First-principles data

We ran LAK on r²SCAN geometries on an O atom (bonded to 2 In and 1 Ga; 3.98 Å from the defect) at interstitial H (charge +1; as a hydroxyl; nearest metals Zn at 2.4 Å, In at 2.5 Å, Zn at 2.5 Å, Ga at 2.6 Å and Zn at 2.7 Å) in a-In–Ga–Zn–O with cation ratio In:Ga:Zn = 3:2:1 (remark: such values missed their lab check; a learned potential made the glass) and found that its NQCC C_Q for ¹⁷O is 5.29 MHz.
We ran LAK with a full core hole on r²SCAN geometries on an O atom (of a hydroxyl; neighbours Ga at 1.88 Å (which has 4 O), Ga at 1.96 Å (5 O); H at 0.982 Å; 0.98 Å from the defect) at interstitial H (charge +1; as a hydroxyl; nearest metals Ga at 2.5 Å, Ga at 2.5 Å, Ga at 2.7 Å, Ga at 2.9 Å and Ga at 3.1 Å) in Ga2O3 with an amorphous structure (broadening width 1 eV, energies corrected to reproduce the experimental peak in ZnO) (remark: such values missed their lab check; a learned potential made the glass) and found that its onset energy of the oxygen K-edge NEXAFS spectrum at the 0.25 Mb level is 534.21 eV, its O K-edge XAS centroid (528–548 eV) is 540.05 eV, its O K-edge NEXAFS peak position (1st of 4) is 535.6 eV, its O K-edge NEXAFS peak energy (2nd peak out of 4) is 537.1 eV, its O K-edge XAS peak energy E_peak (3rd of 4) is 544.2 eV and its oxygen K-edge absorption peak energy (4th of 4 peaks) is 547.2 eV.